Crystal  Symmetry  System  Theory  Remark  Result
InTe5  Cm, monoclinic  -  r2SCAN+rVV10  -  bulk modulus 42 GPa
K8Li8Pb7AlF48  P312  -  r2SCAN  -  E_form -2.7 eV atom⁻¹
GeNb2Te4  P21/c, monoclinic  (001) surface  r2SCAN+D4  -  IP 4.6 eV
SnHg3Ca  I4mm, tetragonal  (116) surface  r2SCAN  perhaps lowered by a distortion  surface energy 0.3 J/m2
Al6MnLu17O36  P1, triclinic  -  r2SCAN  -  bulk modulus 173 GPa
TaAg8Ge7Si8P24  Cm  -  r2SCAN  -  E_form -0.1 eV atom⁻¹
PdMgSm2O6  P21/c, monoclinic  -  HSE06  4f levels left out  calculated E_gap 3.4 eV
TiPd2Al3  P4/mmm  (110) surface  the study of adsorption in HSE06+D4 (starting from r2SCAN's structures)  -  E_ads(Cl) from HSE06+D4 -1.748 eV
ordered Zn2Hf0.875Zr0.125O4  C2/m, monoclinic  -  r2SCANh  -  calculated E_gap 4.3 eV
ordered K0.25Na0.75Li3SiO4  I4/m, tetragonal  (211) surface  r2SCAN  may be polar  surface energy 1.0 J/m2
InNiSc  P-62m, hexagonal  -  r2SCAN  -  modulus of rigidity 40 GPa; Young's modulus E 107 GPa
TaRu2Pt  P4/mmm  -  r2SCAN  -  modulus of rigidity 175 GPa; Young's modulus E 440 GPa
AgNiTi4  P4/mmm, tetragonal  (001) surface  BEEF-vdW, on RPBE's structures  -  E_ads(O) from BEEF-vdW -3.51 eV
ErTl2Cl5  Pnma, orthorhombic  -  r2SCAN+rVV10  -  density ρ 5.85 g/cm3; signed distance to the hull of all other phases (positive above) -37 meV/atom
spinel CdY2Se4  -  -  HSE06  -  E_form -1.8 eV atom⁻¹
RhSc3O6  R-3, rhombohedral  (11-20) surface  r2SCAN  may be polar  surface energy 1.7 J/m2